Simulation summary

DFT (r2SCAN) gives Zn2CoTi (I4/mmm) a maximum local moment m_max of 1.58 μB, a magnetisation μ_0M of 0.00 T, an absolute spin polarisation at the Fermi level of 0.00 % and an energy gain of the FM state over the most stable alternative spin configuration of -219 meV per magnetic atom.
DFT (r2SCAN) predicts that Ca2AcPBr4 (P3m1) has a formation enthalpy of -2.13 eV atom⁻¹.
DFT (r2SCAN) gives MnRh2ZnSb (P4/nmm) a bulk modulus of 121 GPa.
DFT (r2SCAN) predicts that the (111) surface of Ti2TcFe (P4/mmm) has a work function Φ of 4.56 eV.
r²SCAN+rVV10 predicts that La8Ni2RuCu (Pm) has a net magnetization of 0.00 μ_B/atom.
DFT (PBEsol) gives Zr2YNaN4 (R-3m) a calculated E_g (direct) of 1.88 eV and a bandgap calculated with spin–orbit coupling (SOC) of 1.36 eV.
DFT (r2SCAN) predicts that ZnCo2B2 (Pmmn) has a theoretical density of 7.73 g/cm³, a signed distance to the hull of all other phases (positive above) of 65 meV/atom, a cohesive energy per atom of 4.83 eV atom⁻¹ and a DOS(E_F) of 0.30 per eV per atom.
r²SCAN+rVV10 gives AlBe2CuTe4 (I-42m) a bulk modulus of 60 GPa.
DFT (r2SCAN) gives Ru18Ni6Ca9K2P24 (C222) (remark: the magnetic order is undecided) a net magnetization of 0.00 μ_B/atom.
hybrid DFT (HSE06) predicts that BeZn2MgTe4 (Pmn2_1) has a calculated band gap of 2.71 eV.
DFT (r2SCAN) gives Mn2Al (I4/mmm) a theoretical density of 5.61 g/cm³, a signed distance to the hull of all other phases (positive above) of 38 meV/atom, a cohesive energy per atom of 3.54 eV atom⁻¹ and a DOS(E_F) of 0.77 per eV per atom.
DFT (PBEsol) gives OsMgSr2Si2 (P4/nmm) (elements: metals) a lowest antisite pair formation energy of 1.99 eV.